Computed values

[PET-MAD-S 1.6 (machine-learned potential)] Rb2Cs2Zn4As3P (Cm): B0 = 35 GPa
[r2SCAN] Rh2AgIn (#123), in the Rh2ZnIn lattice: lowest zone-center optical phonon frequency (negative if imaginary) = 162.1 cm-1
[PET-MAD-S 1.6 (machine-learned potential)] YScInGaN4 (#6): transverse sound velocity vt of the polycrystalline aggregate = 2.916 km/s, Debye temperature from elastic constants = 396.9 K
[PBEsol] defect zincblende Si3P4: me* = 0.38 m₀